DFT results

| formula | symmetry | case | functional | remark | lowest zone-center optical phonon frequency (negative if imaginary) [cm-1] |
|---|---|---|---|---|---|
| SrCaZrVO6 | Pmmm | - | CHGNet 0.3.0 (machine-learned potential) | - | -190.1 |
| InGa4ScN6 | Cm | - | GFN1-xTB (tight binding) | - | 67.52 |
| TiIrO4 | Cmmm | uniaxially strained by +1% along [001] | GGA-PBEsol | - | -105.1 |
| Ge3Si | P-4m2 | +2% uniaxial strain along [001], other dimensions held | rev-vdW-DF2 | - | 84.27 |
| In3BP4 | P-43m | - | PET-OMat-S (machine-learned potential) | - | 72.51 |
| ordered MoS1.5Se0.5 | P3m1 | uniaxially strained by -1.5% along [1-100] | GFN1-xTB (tight binding) | doubtful: it relaxed to a cell whose proportions differ from the given one's by over 8% | 19.44 |
| RbTe2Se6 | R-3m | - | PET-MAD-S 1.6 (machine-learned potential) | - | -59.16 |
| ordered HgS0.5Se0.5 | P-4m2 | - | PET-MAD-S 1.6 (machine-learned potential) | - | 26.13 |